DFT results

Al3Cu4Rh (space group P3m1, #156) | AM05 | density of states within about 0.2 eV of the Fermi energy: 0.359 states/eV per atom
Ge2S3Te (space group Pm), on the lattice of Hf2S3Te | rVV10 | density of states within about 0.2 eV of the Fermi energy: 0.339 states/eV per atom